Simulation summary

Crystal, Symmetry, System, Theory, Remark, Result
GdLu₂Al₅O₁₂, "I4̄2d, no. 122", -, r2SCAN+rVV10, the magnetic order is undecided, highest magnetic moment on any atom 6.87 Bohr magnetons; magnetic polarization J 0.38 T; magnetic energy difference ΔE = E_other − EFM (lowest-energy other order) 0.0 meV per magnetic atom
LiScTi2N4, C2/m, -, HSE06, -, calculated E_gap 0.63 eV
Hf3B4Bi, P-6m2, -, r²SCAN, -, calculated E_gap 0.00 eV
TaPtSi, "Pnma, no. 62", (112)-oriented surface, r²SCAN, -, vacuum work function 4.81 eV